1. bare monoclinic ZrO2(-111), surface Zr atom (bonded to 6 O, and to Cl of the adsorbate; 1.3 Å below the adsorbate-free surface's top heavy atom; one of 4 alike) beside reacted SiCl4 (split into Cl3Si (on O and Zr) and Cl (on Zr)), coverage 0.75 per nm²: PBEsol ΔSCF on r²SCAN+rVV10 geometries (remark: its lab check passed, but had no case like this; other products may be lower; less sure for a transition metal in a compound) Zr 3d5/2 core-level shift with respect to the substrate line 0.05 eV